PaCsS3 (Pm-3m, No. 221) by r²SCAN+rVV10 → density 5.23 g/cm³, energy above competing phases -66 meV/atom, cohesive energy 5.22 eV/atom